Calculated properties

Within r2SCAN+rVV10, hexagonal SrTa$_4$O$_{11}$(10$\bar{1}$2) with a rhombohedral Ni$_3$Se$_2$(01$\bar{1}$2) overlayer is found to have a shortest distance across of 1.89 Å and an interface dipole of -0.825 eV.
Within r2SCAN+rVV10, rhombohedral AlF$_3$(01$\bar{1}$2) with a rhombohedral GaF$_3$(01$\bar{1}$2) overlayer is found to have a work of separation of 2.17 J/m², a shortest distance across of 1.81 Å and an interface dipole of -0.422 eV.
a Zr/Cd$_2$SeTe(110) Schottky junction was studied in r2SCAN meta-GGA, where its interface energy equals -0.510 J/m².
Within r2SCAN+rVV10, hexagonal MoTe$_2$(0001) with a cubic LaH$_2$(111) overlayer is found to have a shortest distance across of 3.26 Å and an interface dipole of -1.97 eV.
Within r2SCAN+rVV10, the 2D heterostructure GeI$_2$/GaTe is found to have a binding energy of 10.8 meV/Å², a spacing of 3.80 Å and an interface dipole of -0.0328 eV.
Within r2SCAN+rVV10, cubic ErSb(100) with a fcc Au(100) overlayer is found to have a work of separation of 1.81 J/m², a shortest distance across of 2.66 Å and a contact potential of 1.02 eV.
cubic BaF$_2$(111) with a cubic TiN(100) overlayer, lattice match 3 was studied in r2SCAN+rVV10, where its shortest distance across equals 2.04 Å and its interface dipole equals 1.30 eV.
a CaGe/Si(001) Schottky junction was studied in r2SCAN meta-GGA, where its interface energy equals 0.211 J/m².
Within r2SCAN+rVV10 with HSE06 band edges, Pnma Co2Si(001) on Fm-3m CaO(100) (remark: this method failed a lab check: a barrier's change between two metals on one substrate) is found to have an electron barrier of 2.31 eV and a hole barrier of 3.00 eV.
tetragonal Cu$_2$S(101) covered by rock-salt TbAs(100) was studied in r2SCAN+rVV10 with HSE06 band edges (remark: this method failed a lab check: a barrier's change between two metals on one substrate; 4f levels left out), where its electron barrier equals 0.323 eV and its hole barrier equals 0.994 eV.
Fm-3m Cu(111) on I41/amd NbBO4(110) was studied in r2SCAN+rVV10 (remark: this method failed a lab check: work of separation), where its work of separation equals 1.04 J/m².
ZnS0.375Te0.625/Cd0.75Mg0.25S on MgSe(001) was studied in HSE06 + SOC, where its electron barrier from the first layer into the second equals -0.579 eV, its hole barrier from the first layer into the second equals 1.26 eV, its computed first layer's gap equals 1.80 eV and its computed second layer's gap equals 2.49 eV.